DFT results

Compound, Space group, Method, Result
ordered BiSeI0.25Br0.75, Cm, PET-OMat-S+D3(BJ) (machine-learned potential), ΔHf -0.65 eV atom⁻¹
SnScSbTe4, R3m, SCAN+rVV10, average volume per atom 31.3 Å³ per atom